{"formula": "CCl3F3Ge", "sg": "C2/m, #12", "case": "same cell size and shape as CCl3F3Si", "xc": "DFT-LDA", "harmonic average of the effective mass of holes over crystal directions [m_e]": 2.151}